{"compound": "CdHgZn2Cl8", "system": "2D slab", "method": "WC", "remark": "doubtful: it includes the strain energy of another functional's geometry", "alloy formation energy referenced to the corresponding CdZnCl4 and HgZnCl4 sheets [meV/atom]": 0.603}